Calculated properties

* hydrogen-passivated (2×1) reconstruction of the germanium (001) surface, outside the reaction site, reaction Cl* + H* → HCl(g) (recombinative desorption) at neighbouring atoms of two dimers in one row (Ge-Cl and Si-H), 2.56 nm² surface cell: HSE06-D3(BJ)//r2SCAN+rVV10 (remark: not checked against measurements) E$_{rxn}$ to fully separated products 2.67 eV